Formula, System, Theory, Remark, Result
wurtzite GaN, "platinum-for-gallium substitution (PtGa), net spin 2 μB at charge -1 and 1 μB at charge -2", HSE06 hybrid DFT, such energies were too low in their lab check, vertical photoionization energy (electron release from charge -2) 0.98 eV; vertical emission energy if radiative (hole capture at charge -2) 2.23 eV
gas-phase dissociative electron attachment e⁻ + Rh(Me-amd)(CO) → Rh(Me-amd)⁻ + CO, "Me-amd: N,N'-dimethylacetamidinato", PBE0-D3(BJ)//ωB97X-D3(BJ), not checked against measurements; a ground state's spin is unsure, thermochemical threshold energy at 0 K 2.12 eV